Computed values

## C7H5FO3 (P21/c)
r2SCAN+rVV10 results
me*: 3.20 mₑ

## Cd3 P3 Y1 (P6₃/mmc)
r²SCAN results
me*: 0.66 mₑ

## Al1 Rb1 Se2 (Fddd)
r2SCAN+rVV10 results
me*: 0.29 mₑ

## Br1 I3 U1 (Cmcm)
r2SCAN+rVV10 results
me*: 12.00 mₑ

## Cs2 H6 Si1 (P3̄m1)
r²SCAN results
me*: 0.42 mₑ

## Cl6 Cr1 Na1 Zn1 (P3̄1c)
r2SCAN+U results
me*: 23.00 mₑ

## Cl6 Pb1 Rb1 Tm1 (P312)
r2SCAN+rVV10 results
me*: 2.60 mₑ

## O6 Os1 Rh1 Sr1 (P312)
r²SCAN results
me*: 1.90 mₑ

## RbAuBr3 (C2/m)
r2SCAN+rVV10 results
me*: 0.19 mₑ

## beta-HfNBr (R-3m)
r2SCAN+rVV10 results
me*: 0.89 mₑ

## Ag1 Ga1 Ge2 O6 (C2/c)
r²SCAN results
me*: 0.36 mₑ